DFT results

formula	case	theory	remark	result
Zn in place of one Ti atom 4.7 Å below the Si-terminated C54-TiSi2(111) surface	axes a < b < c	RPBE on rescaled rev-vdW-DF2 geometries	the same calculation in rev-vdW-DF2 missed its lab check on pure metals; the clean surface is partly reconstructed	substitutional energy of Zn at the Ti site (μ_Zn and μ_Ti from the pure solids) 3.31 eV
Mo in place of one Si atom in the top plane of the Co/Si-terminated CoSi(100) surface	-	r²SCAN+rVV10 on rescaled rev-vdW-DF2 geometries	the same calculation in rev-vdW-DF2 missed its lab check on pure metals; the slab may have a lower magnetic state; the clean slab may be magnetic	substitutional energy of Mo at the Si site (μ_Mo and μ_Si from the pure solids) 2.08 eV
Ti_Si defect 1.9 Å beneath the Co/Si-terminated (110) surface of CoSi₂	-	RPBE on rescaled rev-vdW-DF2 geometries	the same calculation in rev-vdW-DF2 missed its lab check on pure metals	substitutional energy of Ti at the Si site (μ_Ti and μ_Si from the pure solids) -0.33 eV; impurity segregation energy, E(this site) − E(same site type 3.8 Å deep) -0.07 eV
single Cu impurity on a subsurface Co site 1.9 Å deep in ferromagnetic Co(0001)	-	rev-vdW-DF2	this method missed its lab check on pure metals	formation energy of substitutional Cu on the Co site, referenced to solid Cu and ferromagnetic solid Co 0.52 eV; impurity segregation energy, E(this site) − E(same site type 4.0 Å deep) 0.08 eV
substitutional Br at a top-layer Si site of the Si-terminated tetragonal MoSi₂(112) surface	Br moves off-site on relaxation	r²SCAN+rVV10 on rescaled rev-vdW-DF2 geometries	the same calculation in rev-vdW-DF2 missed its lab check on pure metals; metastable, as the impurity lies lower away from the site	E_f(Br_Si) vs. HBr(g) − 0.5 H₂(g) and solid Si -0.39 eV; impurity segregation energy, E(this site) − E(same site type 4.4 Å deep) -4.44 eV
Al-terminated RuAl(100) with one Ru atom 1.3 Å below the surface replaced by Cl	-	BEEF-vdW on rescaled rev-vdW-DF2 geometries	the same calculation in rev-vdW-DF2 missed its lab check on pure metals; metastable, as the impurity lies over 1 eV lower away from the site	E_f(Cl_Ru) vs. HCl(g) − 0.5 H₂(g) and solid Ru 4.13 eV; impurity segregation energy, E(this site) − E(same site type 4.3 Å deep) 0.49 eV
F in place of one Sc atom 4.9 Å below the Al/Sc-terminated Al3Sc(111) surface	F relaxes off the site	RPBE on rescaled rev-vdW-DF2 geometries	the same calculation in rev-vdW-DF2 missed its lab check on pure metals	E_f(F_Sc) vs. HF(g) − 0.5 H₂(g) and solid Sc 2.57 eV
Si-on-Mo antisite defect 4.1 Å under the Si-terminated (110) face of Mo₃Si	-	r²SCAN+rVV10 on rescaled rev-vdW-DF2 geometries	the same calculation in rev-vdW-DF2 missed its lab check on pure metals	substitutional energy of Si at the Mo site (μ_Si and μ_Mo from the pure solids) 1.16 eV
Rh(110) slab with a single Mo-for-Rh substitution at 5.2 Å depth	-	BEEF-vdW on rescaled rev-vdW-DF2 geometries	the same calculation in rev-vdW-DF2 missed its lab check on pure metals	substitutional energy of Mo at the Rh site (μ_Mo and μ_Rh from the pure solids) -0.97 eV
Ta in place of one Cu atom in the top plane of the Cu(111) surface	-	BEEF-vdW on rescaled rev-vdW-DF2 geometries	the same calculation in rev-vdW-DF2 missed its lab check on pure metals	substitutional energy of Ta at the Cu site (μ_Ta and μ_Cu from the pure solids) 1.85 eV; impurity segregation energy, E(this site) − E(same site type 4.1 Å deep) 0.59 eV
P_Si in RhSi(011) (MnP type, Si termination, depth 2.6 Å)	shortest axis b, longest axis c	BEEF-vdW on rescaled rev-vdW-DF2 geometries	the same calculation in rev-vdW-DF2 missed its lab check on pure metals	ΔE for host + PH₃(g) → host with P in place of one Si + 3/2 H₂(g) + Si(s) 0.16 eV; impurity segregation energy, E(this site) − E(same site type 4.2 Å deep) 0.14 eV
B_Si defect 5.0 Å beneath the Ni/Si-terminated (010) surface of NiSi	shortest axis b, longest axis c	RPBE on rescaled rev-vdW-DF2 geometries	the same calculation in rev-vdW-DF2 missed its lab check on pure metals	ΔE for host + BH₃(g) → host with B in place of one Si + 3/2 H₂(g) + Si(s) 0.38 eV